{"formula": "BaMg2Cl6(10-11) surface", "sg": "No. 162", "xc": "band alignment in G0W0 (on r²SCAN's bands)", "remark": "about 0.4 eV less on a face of like energy", "E_vac − E_VBM (G0W0, lowest-energy surface) [eV]": 10.08, "G0W0 electron affinity of the most stable surface [eV]": 1.40}